Calculations on the Mössbauer signal from 193Ir nuclei in yttrium iridium oxide (Y3IrO7) (space group Cmcm) with r2SCAN yield an Ir Mössbauer shift δ (w.r.t. Ir metal) of 0.03 mm/s, a QS(Ir) of 3.71 mm/s, a zz component of the Ir electric-field-gradient tensor in its principal axis system of 21.6 ×10²¹ V/m² and an electric field gradient asymmetry η at the iridium nucleus of 0.85.
With r2SCAN, we obtain for MoCrIr2 (space group P4/mmm) a zz component of the Mo electric-field-gradient tensor in its principal axis system of 0.36 ×10²¹ V/m², an electric field gradient asymmetry η at the molybdenum nucleus of 0.00, a magnitude of the Mo quadrupole coupling constant of 0.191 MHz and a frequency of the uppermost Mo NQR line of 0.057 MHz.
With r2SCAN, we obtain for La4IrAg2 intermetallic (space group C2/m) a DOS at the Fermi level (SOC included) of 0.89 per eV per atom.
Calculations on strontium bismuth aluminum oxide (SrBi2Al2O7) (space group R32) (at 300 K) with r2SCAN yield a lattice contribution to the thermal conductivity parallel to a of 1.9 W m⁻¹ K⁻¹, a phonon thermal conductivity along b of 1.9 W m⁻¹ K⁻¹ and a lattice thermal conductivity κl in the c direction of 1.9 W m⁻¹ K⁻¹.
With r2SCAN, we obtain for the Mössbauer signal from 193Ir nuclei in Rh5Ir2Zn intermetallic (space group I4/mmm) a QS(Ir) of 0.02 mm/s.
Calculations on cesium chromium fluoride (Cs3CrF7) (space group Pbam) with r2SCAN+SOC yield a m_orb(Cr) for M ∥ c of -0.041 Bohr magnetons and an orbital moment μL of Cr for spins parallel to the a axis of -0.039 Bohr magnetons.
Calculations on a configurationally random alloy of Zn0.943Sn0.057Se (space group F-43m) with HSE06 yield a calculated band gap of 1.17 eV.
Calculations on ThBrCl (space group P3m1) with r2SCAN+rVV10 yield a centre of gravity of the occupied Cl 3p states with respect to the top of the valence band of -4.93 eV.
Calculations on NaReO4 (space group I41/a) (at 300 K) with r2SCAN yield a heat-capacity-weighted anharmonic phonon linewidth as a percentage of frequency of 5.6.
With r2SCAN, we obtain for HgCu2SiSe2S2 (space group C2) a one-dimensional rms displacement of Cu atoms at 298 K of 0.133 angstrom, a one-dimensional rms displacement of Hg atoms at 298 K of 0.145 angstrom, a one-dimensional rms displacement of Si atoms at 298 K of 0.088 angstrom, a one-dimensional rms displacement of Se atoms at 298 K of 0.100 angstrom and a one-dimensional rms displacement of S atoms at 298 K of 0.100 angstrom.
With r2SCAN, we obtain for La4RhAu intermetallic (space group P4/mcc) an unscreened plasma frequency of 2.58 eV, a square root of the mean-square Fermi velocity of 2.88 ×10⁵ m/s, a ρ0λ product of 22.9 ×10⁻¹⁶ Ω m², a lowest plasma frequency ωp of 2.56 eV, a max. plasma freq. of 2.62 eV and a figure of merit ρλ along the optimal transport axis of 21.7 ×10⁻¹⁶ Ω m².
Calculations on lithium chromium chloride (LiCr3Cl8) (space group R-3m) with HSE06 yield a calculated band gap of 0.19 eV.
With r2SCAN+SOC, we obtain for chromium manganese carbide (Cr2Mn3C2) (space group C2/c) a mL(Cr) with the spin axis along [−0.01 0 1] of -0.013 Bohr magnetons and a m_orb(Cr) for M ∥ b of -0.011 Bohr magnetons.
Calculations on copper gallium telluride (CuGa5Te8) (space group C2) with r2SCAN+rVV10 and r2SCAN yield a polaronic hole mass of 0.40 mₑ.
With r2SCAN, we obtain for the Mössbauer signal from 189Os nuclei in potassium osmium hydride (K3OsH7) (space group Fmm2) an e²qQ for Os of -9.99 mm/s, a zz component of the Os electric-field-gradient tensor in its principal axis system of -14.0 ×10²¹ V/m² and an electric field gradient asymmetry η at the osmium nucleus of 0.11.
With r2SCAN with HSE06 band edges, we obtain for chlorine incorporated on the oxygen sublattice in indium tungsten oxide (In6WO12) (space group R-3) (site 18f at 0.02 0.18 0.88, in the growth that favours it most) (remark: further charges may be stable) a ΔHf (EF = E_VBM + Eg/2) of 0.42 eV.
With r2SCAN+rVV10, we obtain for Fd-3m silicon (100) deposited on P43212 silica (101) an ideal work of separation of 1.71 J m-2 and an interfacial dipole of 0.20 eV.
With r2SCAN with HSE06 band edges, we obtain for copper at an interstitial site in magnesite (MgCO3) (space group R-3c) (in the growth that favours it most) (remark: further charges may be stable) an energy of formation for net charge +2 with the electron chemical potential at the VBM of -0.61 eV.
With r2SCAN, we obtain for Na6CuF12 (space group R-3) an on-site magnetic moment m_Cu of 1.22 Bohr magnetons.
Calculations on MgHg2Te3 (space group Cc) with r2SCAN+rVV10 yield an rms displacement of Mg along the a axis at 298 K of 0.155 angstrom, a root mean square displacement (RMSD) of Mg along the crystallographic b axis at 298 K of 0.153 angstrom, a u_rms,∥c(Mg, 298 K) of 0.155 angstrom, an rms displacement of Hg along the a axis at 298 K of 0.202 angstrom, a root mean square displacement (RMSD) of Hg along the crystallographic b axis at 298 K of 0.202 angstrom and a u_rms,∥c(Hg, 298 K) of 0.202 angstrom.
Calculations on Cu2CdGeTeS3 (space group Cm) with GW (G₀W₀@r2SCAN) yield a calculated band gap of 1.16 eV.
Calculations on PuCl2F (space group R3m) with r2SCAN+rVV10 shifted to the HSE06 gap yield a direct optical absorption onset E_onset at 1 μm⁻¹ of 3.42 eV, a calculated absorption onset relative to the band gap of 0.04 eV, a direct optical absorption onset E_onset at 10 μm⁻¹ of 6.21 eV, a 589 nm absorption coefficient due to k-conserving transitions of 0.00 per μm and an ideal solar cell efficiency η (thickness L = 0.5 μm, direct absorption) of 1.5 %.
With r2SCAN, we obtain for the Mössbauer signal from 197Au nuclei in gold fluoride (Au2F) (space group C2) a QS(Au) of -1.37 mm/s, a zz component of the Au electric-field-gradient tensor in its principal axis system of -12.9 ×10²¹ V/m² and an electric field gradient asymmetry η at the gold nucleus of 0.12.
Calculations on yttrium iridium boride (Y3Ir5B2) (space group P4/mbm) with r2SCAN yield an electric field gradient asymmetry η at the boron nucleus of 0.27 and a frequency of the uppermost B NQR line of 0.143 MHz.
With HSE06+SOC, we obtain for p-type carriers in sodium copper oxide (NaCuO) (space group I4/mmm) (remark: The holes are so heavy that they may hop rather than move in bands, which the calculation assumes) a Seebeck coefficient (1e+18 cm⁻³ doping, 900 K) of 849 μV/K, a Seebeck coefficient (1e+19 cm⁻³ doping, 900 K) of 651 μV/K, a Seebeck coefficient (1e+20 cm⁻³ doping, 900 K) of 453 μV/K and a Seebeck coefficient (1e+21 cm⁻³ doping, 900 K) of 256 μV/K.
With HSE06+SOC, we obtain for ytterbium magnesium iron hydride (Yb4Mg4Fe3H22) (space group P-43m) (remark: The holes are so heavy that they may hop rather than move in bands, which the calculation assumes) a σ/τ (undoped, 900 K) of 0.015 ×10¹⁸ per Ω m s.
Calculations on Ca3Ni6Si2 (space group Im-3m) with r2SCAN yield an unscreened plasma frequency of 2.51 eV, a square root of the mean-square Fermi velocity of 2.86 ×10⁵ m/s and a ρ0λ product of 24.2 ×10⁻¹⁶ Ω m².
With r2SCAN, we obtain for rubidium gold fluoride (Rb2AuF4) (space group P4/mmm) a magnitude of the Au quadrupole coupling constant of 300 MHz and a frequency of the uppermost Au NQR line of 150 MHz.
With r2SCAN+rVV10 shifted to the HSE06 gap, we obtain for francium sodium americium iodide (Fr2NaAmI6) (space group Fm-3m) a 589 nm absorption coefficient due to k-conserving transitions of 8.9 per μm and an ideal solar cell efficiency η (thickness L = 0.5 μm, direct absorption) of 22.9 %.
With r2SCAN+rVV10 with HSE06 band edges, we obtain for monolayer PbI2 on Td-WTe2 (remark: this method failed a lab check: a barrier's change between two contacts, against spectra) a φBn of 0.291 eV.
Calculations on TiIr4Al3 intermetallic (space group I4/mmm) with r2SCAN yield a zz component of the Ir electric-field-gradient tensor in its principal axis system of 11.6 ×10²¹ V/m² and an electric field gradient asymmetry η at the iridium nucleus of 0.19.
Calculations on electrons in Ba2Mg2Sb3 (space group C2/m) with r2SCAN+SOC (remark: The undoped crystal's own electrons and holes change the coefficient by 10 μV/K or more up to 10¹⁹ per cm³ at 600 K and up to 10¹⁹ at 900 K, and the second set's often at heavier doping and lower temperature too. Those values, of which some even have their sign reversed, hang on the gap, and on giving electrons and holes the same relaxation time. r2SCAN usually makes a gap too narrow. HSE06 gives these bands a gap of 0.68 eV) yield a Seebeck coefficient (1e+21 cm⁻³ doping, 300 K) of -8 μV/K.